Calculations on the NH2 adsorption complex on an amorphous SiO2 surface carrying Si-CH3 groups (4.1 groups/nm²) (coverage 0.69 per nm², intact) with r2SCAN+rVV10 (remark: one small patch, and a learned potential made the glass) yield a surface preparation energy (distortion to the adsorption geometry) of 0.01 eV, a deformation energy of the adsorbate of 0.01 eV, an interaction term of the adsorption energy, with adsorbate and surface in their deformed geometries of -0.38 eV, an Ec^nl contribution to E_ads of -0.14 eV, a zero-point vibrational energy difference upon adsorption of 0.05 eV and a highest adsorbate harmonic frequency of 3447 1/cm.

Calculations on CF3COOH adsorbed on amorphous Si3N4 (NH2: 4.3 nm⁻², NH: 4.3 nm⁻²) (coverage 0.86 per nm², intact) with r2SCAN+rVV10 (remark: one small patch, and a learned potential made the glass; the surface is metastable, as it has a lower form; at best metastable, as a reacted form is lower in r2SCAN+rVV10) yield a surface preparation energy (distortion to the adsorption geometry) of 0.16 eV, a deformation energy of the adsorbate of 0.28 eV, an interaction term of the adsorption energy, with adsorbate and surface in their deformed geometries of -1.48 eV and an Ec^nl contribution to E_ads of -0.25 eV.

With r2SCAN+rVV10, we obtain for H2O/chlorinated m-HfO2(-111) with 2.3 terminal + 6.9 bridging Cl nm⁻² (coverage 0.76 per nm², intact) a surface preparation energy (distortion to the adsorption geometry) of 0.50 eV, a deformation energy of the adsorbate of 0.02 eV, an interaction term of the adsorption energy, with adsorbate and surface in their deformed geometries of -0.91 eV, an Ec^nl contribution to E_ads of -0.14 eV, a zero-point vibrational energy difference upon adsorption of 0.11 eV and a highest adsorbate harmonic frequency of 3802 1/cm.

Calculations on ReO3Me adsorbed on hydroxylated α-Al2O3(0001), with 15.3 bridging OH per nm² (coverage 0.73 per nm², intact) with r2SCAN+rVV10 yield a surface preparation energy (distortion to the adsorption geometry) of 0.27 eV, a deformation energy of the adsorbate of 0.44 eV, an interaction term of the adsorption energy, with adsorbate and surface in their deformed geometries of -1.69 eV and an Ec^nl contribution to E_ads of -0.35 eV.

Calculations on Mo(CO)6 adsorbed on Si(100)-(2×1), with one H on each dimer atom (coverage 0.85 per nm², intact) with r2SCAN+rVV10 yield a surface preparation energy (distortion to the adsorption geometry) of 0.01 eV, a deformation energy of the adsorbate of 0.01 eV, an interaction term of the adsorption energy, with adsorbate and surface in their deformed geometries of -0.43 eV and an Ec^nl contribution to E_ads of -0.35 eV.

Calculations on Sn(NMe2)4 adsorbed on hydroxylated monoclinic ZrO2(-111), with 4.5 bridging OH per nm² (coverage 0.75 per nm², intact) with r2SCAN+rVV10 (remark: a bond of the surface opens) yield a surface preparation energy (distortion to the adsorption geometry) of 0.90 eV, a deformation energy of the adsorbate of 1.39 eV, an interaction term of the adsorption energy, with adsorbate and surface in their deformed geometries of -4.57 eV and an Ec^nl contribution to E_ads of -0.99 eV.